Calculated properties

LiBaF3 in Pm-3m, +1.5% shear strain between [110] and [001] by DFT (LDA) → calculated direct band gap 6.556 eV; vs observed: unstrained LiBaF3 (Pm-3m): band gap 9.8 eV
GaIn₂ScO₆ in No. 146, +1.5% biaxial strain in the (0001) plane by DFT-HSE06 → calculated direct band gap 3.999 eV